Calculated properties

compound, case, theory, remark, "Hf 4f7/2 core ionization energy (relative to the vacuum level of the surface with no adsorbate, calibrated using one experimental peak) [eV]"
"monoclinic HfO2(001) after amination, with bridge-bonded NH2 at 3.8 nm⁻² and bridge-bonded OH at 3.8 nm⁻²", "surface Hf atom (bonded to 6 O; 1.7 Å below the adsorbate-free surface's top heavy atom) beside intact adsorbed O3, adsorbed at a surface density of 0.95 × 10¹⁴ per cm²", r2SCAN ΔSCF on r2SCAN+rVV10 geometries, "its lab check passed, but had no case like this; the surface is metastable, as it has a lower form; its calibration, in a metal, may not carry over; at best metastable, as a reacted form is lower; a bond of the surface opens; less sure for a transition metal in a compound", 20.82